iridium cluster (n = 3) on a bare monoclinic-phase HfO2(-111) substrate (most stable structure located, not reacted with the substrate) was studied in rev-vdW-DF2 (remark: the same calculation in r2SCAN+rVV10 missed its lab check; rests on an intact structure that is metastable against reacting with the surface), where its Eb = [n E_adatom/slab − E_cluster/slab − (n − 1) E_slab]/n equals 1.84 eV, its adatom detachment energy (one atom, final state an isolated adatom) equals 2.93 eV, its formation energy per atom relative to the bulk metal equals 2.80 eV and its per-atom atomization energy of the supported cluster, to free atoms and the bare surface equals 4.91 eV.
Within r²SCAN, low-density a-InGaZnO4 (5.53 g/cm³) with interstitial H (charge state -1, hydroxyl group, bonds O–Zn 1.99 Å, O–Ga 2.07 Å, O–In 2.22 Å, nearest H···O contact 2.29 Å) (remark: a learned potential made the glass; this method's wavenumbers just missed their lab check) is found to have an O-H stretching vibration wavenumber without anharmonic correction of 3659 cm-1, a d_O-H of 0.970 angstrom and a H Bader charge of 0.59 e.
Within GGA-PBEsol, perovskite BaTiO3 with 2 La for Ba and 1 Ba vacancy in 8 formula units (lowest arrangement found, stress-free, space group Cm, pseudocubic axes a ≤ b ≤ c, single domain at 0 K and fixed strain) (remark: the same calculation in r2SCAN+rVV10 missed its lab check; functionals disagree over twofold along one direction; functionals disagree on how polar it is; the cell is polar, so this may be a frozen ferroelectric's response) is found to have a static relative permittivity εr (lowest principal value) of 79.9, a second-largest principal static dielectric constant of 171 and a maximum principal static relative permittivity of 211.
the gas-phase reaction Ir(EtCp)(chd) → Ir(cyclo[C(CH2)CHCHCHCH])(chd) + CH3 (chd: 1,3-cyclohexadiene) was studied in a collision-limit estimate on PBE0-D3(BJ) with Lindemann falloff (remark: not checked against measurements), where its log₁₀ kub (s⁻¹), upper bound at T = 300 °C and p(N2) = 100 Pa equals -10.7.
the gas-phase reaction SiI(CH3)3 → C2H6 + SiICH3 was studied in rev-vdW-DF2//PBE0-D3(BJ) (remark: not checked against measurements), where its ΔH_298K of reaction equals 219.2 kJ/mol.
Within transition-state theory on optB88-vdW//r2SCAN+rVV10, Mo(CO)6 adsorbed on a full inhibitor layer of CF3COOH (bound by CF3COOH → C2OF3* + O* + ½ H2; 3.4 per nm²), less one molecule per cell, on clean W(110) surface (1.48 nm² surface unit cell) (remark: not checked against measurements; the adsorbed precursor has a lower state, perhaps behind a barrier; with estimated vibrations) is found to have an Arrhenius desorption activation energy of the intact molecule at 250 °C of 1.02 eV, a log10 k_des (k_des in s⁻¹) for desorption of the intact molecule at 150 °C of 7.4, a log10 k_des (k_des in s⁻¹) for desorption of the intact molecule at 250 °C of 9.7 and a log10 k_des (k_des in s⁻¹) for desorption of the intact molecule at 350 °C of 11.3.
Within PW6B95-D3(BJ)//ωB97X-D3(BJ), the reactant complex of the gas-phase protolysis MoO2Cl2 + H2O2 → MoO2(OOH)Cl + HCl (singlet) (remark: not checked against measurements) is found to have an enthalpy relative to the separated reactants at 298 K of -32.7 kJ/mol.
Within r2SCAN on r2SCAN+rVV10 geometries, a freestanding Hf0.5Zr0.5O2 membrane with (111) faces and 5 cation layers, derived from the polar oIII polymorph (Pca2_1) (c as the polar axis, Hf layers alternating with Zr layers, each surface carrying 2 adsorbed H2O per 45 Å²) (remark: not checked against measurements; includes the effect of the field from its faces' net charge) is found to have a slab energy in excess of the bulk crystal and free H2O at 0 K, divided by the total area of both surfaces of 0.443 J/m2 and an energy with respect to the bulk monoclinic (P21/c) phase and isolated H2O at 0 K of 180.1 meV per cation.
The reaction [C2H3O2]* + MoO2(acac)2 → acac* + [C2H3O2]MoO2(acac) (MoO2(acac)2 = bis(acetylacetonato)dioxomolybdenum) at a full inhibitor layer of acetic acid (bound by AcOH + NH2* → C2H3O2* + NH3; 4.3 per nm²) on amorphous Si3N4 surface with 4.3 NH2 nm⁻² and 4.3 NH nm⁻² (1.16 nm² surface unit cell) was studied in ωB97M-V//r2SCAN+rVV10 (remark: not checked against measurements; a higher saddle may lie on the way; from a constrained structure, not a true saddle; its edge-sharing tetrahedra may be unusually reactive; one patch of a glass that a learned potential made; the slab has a lower form), where its energy of the transition state with respect to the separated reactants equals 1.92 eV and its Ea from the adsorbed state equals 3.03 eV.
Within DD-PBE0, the O-site N dopant in amorphous InGaZnO (In/Ga/Zn = 2/1/3) (on a fourfold-coordinated O site with Zn (1.94, 1.97 Å) and In (2.12, 2.27 Å) neighbors in the defect-free host) (remark: a learned potential made the glass; not checked against measurements, and a related check on crystals missed; one site in one model) is found to have an energy of reaction of ½N2 with the oxygen vacancy of charge 0 to give a filled site of charge -1 (Fermi level at the bottom of the conduction band, negative if energetically favourable) of 0.45 eV and an energy of reaction of ½N2 with the oxygen vacancy of charge +2 to give a filled site of charge -1 (Fermi level at the bottom of the conduction band, negative if energetically favourable) of 0.09 eV.
Within HSE06 on r2SCAN+rVV10 geometries, polar orthorhombic (Pca21) HfO2 with Al on 3.12% of the cation sites and F on 1.56% of the anion sites (stress-free, one quasi-random Hf31AlO63F cell, lowest unconstrained path found for polarization reversal in 32 formula units) (remark: not checked against measurements) is found to have an activation barrier for ferroelectric switching of 74.8 meV per formula unit.
gaseous In(AsH3) (name: (arsine)indium) was studied in PBE0-D3(BJ)//ωB97X-D3(BJ) (remark: not checked against measurements), where its ionization energy without geometry relaxation equals 5.35 eV, its adiabatic IP equals 5.27 eV, its vertical electron affinity EA_v equals 0.39 eV, its adiabatic electron affinity (EA_a) equals 0.51 eV and its anion VDE equals 0.50 eV.
Within rev-vdW-DF2, the reaction SiClCH3* → CH3* + SiCl* on Si-terminated tetragonal WSi2(112) (remark: not checked against measurements) is found to have a ΔEr (each adsorbed species calculated separately) of -0.12 eV.
Within LAK on r2SCAN geometries, Te-doped Si3Ge (P-4m2, 2.08% of Si sites substituted, 7.5×10²⁰ cm⁻³) (ordered alloy, periodic array of neutral dopants, site beside 2 Si and 2 Ge, at the undoped r2SCAN lattice, site symmetry mm2, no spin-orbit coupling) (remark: the same calculation in HSE06 missed its lab check; another form is close in energy, and other methods may prefer it) is found to have a theoretical change in the gap between the host-like VBM and CBM on doping of -0.016 eV.
Li5Ni3N3 (P-62m) (r2SCAN structure) was studied in r²SCAN, where its ρ₀λ product along a (constant mean free path approximation) equals 210 ×10⁻¹⁶ Ω m², its product of bulk resistivity and electron mean free path for current along c, with constant mean free path equals 3.98 ×10⁻¹⁶ Ω m² and its resistivity scaling figure of merit ρλ (constant-λ approximation, from orientation-averaged σ) equals 11.5 ×10⁻¹⁶ Ω m².
the oxidation of the Si–H bond in the silicon cluster model Si(SiH3)(OH)2–H by HO2⁻ in aqueous solution (stepwise oxidative pathway, 1 M etchant, 3 added explicit waters) was studied in r2SCAN-D4/SMD//B3LYP-D4 (remark: this method missed its lab check), where its Gibbs free energy of the reactant complex relative to the separated reactants at 25 °C equals -24.2 kJ/mol, its Gibbs free energy of the first transition state (Si-O bond formation) relative to the separated reactants at 25 °C equals 8.6 kJ/mol, its free energy of the adduct intermediate relative to the isolated reactants at 25 °C equals -14.0 kJ/mol, its G(TS2) − G(separated reactants) for H–O bond making, Si–H and O–O bond breaking and H transfer at 25 °C equals -1.0 kJ/mol and its Gibbs free energy of the product complex relative to the separated reactants at 25 °C equals -465.1 kJ/mol.
The point defect Au_i in MgO (magnesia) was studied in G₀W₀@r2SCAN + r2SCAN relaxation energies (remark: a lower state may be missing; spin-orbit coupling matters here, and is left out; less sure for a partly filled d or f shell; an unsure finite-size correction; the host's gap may be too narrow; not converged with the cell's size; not checked against measurements), where its (2+/3+) thermodynamic transition level above the valence band edge equals 1.24 eV and its (1+/2+) thermodynamic transition level above the valence band edge equals 1.39 eV.
The reaction pyrrole → NC4H4* + H* (by N-H scission, with the H going to the surface's N) on clean TiN(100) surface (at a gas pressure of 10 Pa, in a 1.16 nm² simulation cell) was studied in transition-state theory on optB88-vdW//r2SCAN+rVV10 (remark: r2SCAN+rVV10 missed its lab check on sticking probabilities; the product can fall back, so it assumes a further step that takes 1 s), where its log₁₀ of the net reaction rate per surface site (s⁻¹) at 150 °C, side reactions ignored equals -7.3, its log₁₀ of the net reaction rate per surface site (s⁻¹) at 250 °C, side reactions ignored equals -8.3, its log₁₀ of the net reaction rate per surface site (s⁻¹) at 350 °C, side reactions ignored equals -9.0 and its log₁₀ of the net reaction rate per surface site (s⁻¹) at 450 °C, side reactions ignored equals -9.4.
Within PBEsol ΔSCF on HSE06 geometries, a Ga atom (bonded to 3 N at 1.93 to 1.94 Å; 2.0 Å from the defect's centre; 1.6 Å into the GaN from the interface at the N face (000-1) of GaN) at an N vacancy (charge +1; 0.9 Å into the GaN from the interface at the N face (000-1) of GaN) in a stack of fully strained Al0.25Ga0.75N epilayer on GaN(0001) (remark: atoms' shifts narrowly missed their lab check; one small model of the interface; the alloy is an ordered stand-in) is found to have a ΔEB(Ga 2p) with respect to the mean EB inside the GaN without the defect of 0.44 eV, an initial-state component of the Ga 2p binding-energy shift, referenced to the average peak position inside the pristine GaN of 0.83 eV and a core-hole relaxation part of the Ga 2p chemical shift with respect to the mean line inside the defect-free GaN of -0.39 eV.
the gas-phase dissociation AsH⁺ → As + H⁺ was studied in ωB97M-V//ωB97X-D3(BJ) (remark: not checked against measurements), where its 0 K dissociation energy equals 6.80 eV.
Within r2SCAN+rVV10//rev-vdW-DF2, cyclo[C(CC)CHCH(O)CHCH]* → CHCHCH(O)CHCCC* on Ru(10-11) (remark: the same calculation in rev-vdW-DF2 missed its lab check) is found to have an intrinsic activation energy of the surface step, from the adsorbed reactant of 1.10 eV.
Within r2SCAN+rVV10, a single Cu adatom on Cu(100) with In in a quarter of its top layer (remark: the added element's arrangement is assumed) is found to have a d_min(adatom–Cu) at the saddle point of the lowest-energy hopping path of 2.22 angstrom, an elevation above the unadsorbed surface's outermost atom at the activated state of the easiest hop of 1.42 angstrom, a net Bader charge at the saddle point of the lowest-energy hopping path of -0.03 e and a Hirshfeld spin moment (absolute value) of the diffusing adatom at the top of the lowest hopping barrier of 0.00 μB.
I⁻ production by DEA to gas-phase CCl2I2 with CCl2I as the neutral fragment was studied in B2GP-PLYP-D3(BJ)//ωB97X-D3(BJ) (remark: not checked against measurements), where its thermodynamic energy threshold E_thr at 0 K equals -1.29 eV.
Within transition-state theory on optB88-vdW//r2SCAN+rVV10 (no better than guessing on published processes), the initial uptake of tetraisopropoxohafnium with no inhibitor on bare TiSi2(001) (C54 phase) vs OH-terminated amorphous SiO2 (4.1 groups/nm²) (gas-phase precursor at a pressure of 10 Pa) (remark: r2SCAN+rVV10 missed its lab check on sticking probabilities; first steps on ideal surfaces, not a film's selectivity; one patch of a glass that a learned potential made; the slab has a lower form; this approach missed its lab check on selectivity; uptake on TiSi2(001) may be too high) is found to have a decades of uptake selectivity, TiSi2(001) over SiO2, at 150 °C of 0.0, a decades of uptake selectivity, TiSi2(001) over SiO2, at 250 °C of 0.0 and a decades of uptake selectivity, TiSi2(001) over SiO2, at 350 °C of 0.0.
Within B2GP-PLYP-D3(BJ)//ωB97X-D3(BJ), the unimolecular decomposition of O3(g) to O2(g) and O(g) (parent molecule: ozone) (remark: not checked against measurements) is found to have a dissociation energy at 0 K of 0.16 eV.
Within HSE06 on r2SCAN geometries, an O atom (bonded to 3 Ga; 3.00 Å from the defect) at interstitial H (charge +1; as a hydroxyl; nearest metals Ga at 2.4 Å, Zn at 2.5 Å, Ga at 2.7 Å, Ga at 2.8 Å and Zn at 2.8 Å) in a-GaZnO (Ga:Zn = 2:1) (remark: such values missed their lab check; a learned potential made the glass) is found to have a NQCC C_Q for ¹⁷O of 5.85 MHz.
Within r²SCAN, interstitial Li in alpha-quartz SiO2 (P3221) (net spin 1 μB at charge 0 and 0 μB at charge -1) (remark: one charge is never the lowest (negative U); such energies were too low in their lab check) is found to have a vertical photoionization energy for electron emission from charge state -1 of 3.48 eV and a vertical emission energy for radiative capture of a hole by the defect in charge state -1 of 3.13 eV.
the reaction Rh(acac)3* → Rh(CH3C(O)CHC(CH2)O)(acac)2* + H* on Rh(111) precovered with 23.5 B per nm² (1.57 nm² cell, acac: acetylacetonate) was studied in optB88-vdW//rev-vdW-DF2 (remark: the same calculation in rev-vdW-DF2 missed its lab check on clean surfaces' barriers; the surface itself rearranges; the layer rearranges into a higher form than its reference, and a lower one may exist; the layer has a lower arrangement that the search missed; the search may have missed a lower arrangement of the layer), where its reverse activation barrier from the separately adsorbed products equals 3.73 eV.
the gas-phase ion-pair formation e⁻ + Hf(NH2)(NMe2)3 → Hf(NH2)(NMe2)2⁺ + NMe2⁻ + e⁻ was studied in B2GP-PLYP-D3(BJ)//ωB97X-D3(BJ) (remark: not checked against measurements), where its thermodynamic energy threshold E_thr at 0 K equals 9.06 eV.
Interstitial Mo in wurtzite GaN (P63mc) (in its lowest form at each charge) was studied in DD-r2SCAN (remark: not checked against measurements), where its (1+/2+) thermodynamic transition level above the valence band edge equals 2.69 eV, its ∂(ε(+2/+1) − E_VBM)/∂P equals -2 meV/GPa and its pressure coefficient of EC − ε(+2/+1) equals 39 meV/GPa.
Within r2SCAN+rVV10, wurtzite AlN alloyed with Mg and Zr at 16.7% and 16.7% of the cation sites, respectively ((0001) thin film under -2% biaxial strain, one quasirandom Al32Mg8Zr8N48 supercell) (remark: not checked against measurements) is found to have a basal-plane static dielectric constant at fixed strain of 9.33 and a low-frequency dielectric constant for E ∥ c, clamped cell of 11.88.
An In atom (neighbours O at 2.08, 2.13, 2.27, 2.29 and 2.32 Å; H at 1.95 Å; nearest metal Zn at 3.18 Å; 1.95 Å from the defect) at an O vacancy holding one H (charge +1; as H on metal; the missing O was bonded to 4 In; nearest metals In at 2.1 Å, In at 2.3 Å, In at 2.3 Å, In at 2.5 Å and Ga at 3.5 Å) in amorphous In-Ga-Zn oxide (In:Ga:Zn = 3:1:2) was studied in r2SCAN ΔSCF (remark: not checked against measurements; a learned potential made the glass; without the cell's charged background, about 0.2 eV higher per unit of positive charge), where its In 3d core-level binding energy shift relative to the In average in the defect-free film equals 0.27 eV.